First-principles data

formula	space group	system	theory	remark	result
WSeO6	Pmm2, no. 25	-	r2SCAN	-	density of states within about 0.2 eV of the Fermi level 0.314 states/eV per atom
SrAl2Si2	P-3m1	+1.5% biaxial strain in the (0001) plane	PBE+D3(BJ)	-	density of states within about 0.2 eV of the Fermi level 0.121 states/eV per atom
Pd2Ni2SiGe3	Pm, no. 6	-1.5% [100] uniaxial strain	PBEsol	-	density of states within about 0.2 eV of the Fermi level 0.359 states/eV per atom; energy relative to the unstrained cell 1.690 meV/atom; uniaxial stress, positive in tension -2.353 GPa
Nb2CSi	Pmmn, no. 59	-	PBE	-	density of states within about 0.2 eV of the Fermi level 0.596 states/eV per atom
HfMo2Si2	I4/mmm, no. 139	cell parameters taken from HfNi2Si2	LDA	-	density of states within about 0.2 eV of the Fermi level 0.805 states/eV per atom
HfCrFe2	P4/mmm, no. 123	-	LDA	-	density of states within about 0.2 eV of the Fermi level 1.072 states/eV per atom; mean Fermi velocity 2.175 10⁵ m/s
BaCaNb2O6	P4/mmm, no. 123	-	rSCAN	-	density of states within about 0.2 eV of the Fermi level 0.253 states/eV per atom
NbWMoSi6	Fmm2, no. 42	(001) plane strained biaxially by -2.4%	PBE	-	density of states within about 0.2 eV of the Fermi level 0.276 states/eV per atom; energy relative to the unstrained cell 28.75 meV/atom; mean in-plane stress, positive in tension -14.31 GPa
MnRuAs	P-62m, no. 189	-	PBE	-	density of states within about 0.2 eV of the Fermi level 0.492 states/eV per atom; spin polarisation near the Fermi level -31.64 %; largest spin moment on one atom 3.531 μB
V4C3N	Pm-3m, no. 221	-	LAK	-	density of states within about 0.2 eV of the Fermi level 0.551 states/eV per atom
ordered PdSe0.5Te0.5	-	freestanding sheet	optB88-vdW	-	density of states within about 0.2 eV of the Fermi level 0.786 states/eV per atom
AuGa3	Pm-3n	at 5 GPa	PBEsol	doubtful	density of states within about 0.2 eV of the Fermi level 0.385 states/eV per atom
Zr2VCo3Si3	Amm2, no. 38	cell parameters taken from Zr2VRu3Si3	PBE	-	density of states within about 0.2 eV of the Fermi level 0.838 states/eV per atom; spin polarisation near the Fermi level -28.71 %; largest spin moment on one atom 0.448 μB
Zr2HfSnTe8	-	sheet	r2SCAN	doubtful	density of states within about 0.2 eV of the Fermi level 0.260 states/eV per atom
TaNbAsP	Imm2	-	PBE	-	density of states within about 0.2 eV of the Fermi level 0.160 states/eV per atom; mean Fermi velocity 3.521 10⁵ m/s
GeSi2C2	R3m, no. 160	-	PBE	-	density of states within about 0.2 eV of the Fermi level 0.190 states/eV per atom